{"formula": "Sc₇Si₂Te₂", "sg": "Imm2", "case": "In(Si), 1 out of 6", "xc": "SevenNet-0 (machine-learned potential)", "substitution energy [eV]": 1.06}